DFT results

Calculations on a Sb atom occupying a Cu lattice site (Sb_Cu) in cuprite Cu2O with HSE06 yield a zero-phonon energy for electron capture at a centre of charge +1 of 1.41 eV, a relaxation energy E_rel (electron capture, initial charge +1) of 0.11 eV, an avg. phonon energy (e⁻ capture at q = +1) of 52 meV, a classical barrier height Eb for radiationless electron capture at defect charge +1 of 3.68 eV, a luminescence peak if a centre of charge +1 captures an electron radiatively of 1.30 eV and an emission FWHM at room temperature for electron capture in charge state +1 of 0.21 eV.